DFT results

| crystal | symmetry | system | theory | remark | work function φ [eV] |
|---|---|---|---|---|---|
| ScGeO | - | (100) thin film, ≈7-Å-thick layer with the outermost Sc substituted by Bi, indices in the ordered crystal's lattice basis | r2SCAN | doubtful | 4.23 |
| MnPt3Sb8 (0001) surface | R-3 | 3.7 Å thick film | PBEsol | not the ground state; doubtful | 4.37 |